Calculated properties

Formula	Space group	Case	Method	Remark	Average volume per atom [Å^3/atom]
Se₂S	P2₁, No. 4	-	rev-vdW-DF2	-	25.7
In₅Ga₃As₅Sb₃	R3m, No. 160	ε_biax = -2.4% in the (0001) plane	CHGNet 0.3.0+D3(BJ) (machine-learned potential)	doubtful: it relaxed to a cell whose proportions differ from the given one's by over 8%	27.3
VRu₃	I4/mmm, No. 139	-	optPBE-vdW	-	13.8
Sr₂Te₃	P1̄, No. 2	-	HISS	-	37.7
TiRuRhAl	F4̄3m, No. 216	ε_biax = +1.2% in the (110) plane	DFT-LDA	-	13.6
SrMoS₃	Pm3̄m, No. 221	external pressure of 4.5 GPa	MACE-MPA-0 (machine-learned potential)	-	20.8
IrMn₃Ag₂	Pm, No. 6	ε_biax = -2% in the (001) plane	CHGNet 0.3.0 (machine-learned potential)	-	15.2
Mn₂Co₃Sn	P3̄m1, No. 164	-	r2SCAN meta-GGA	-	12.7